{"compound": "ZnBeS2", "space_group": "P6_3mc, hexagonal", "method": "LDA", "remark": "doubtful: it includes the strain energy of another functional's geometry", "energy of formation [eV per atom]": -1.01}
{"compound": "CaGe2", "space_group": "P-3m1, trigonal", "method": "LDA", "energy of formation [eV per atom]": -0.54}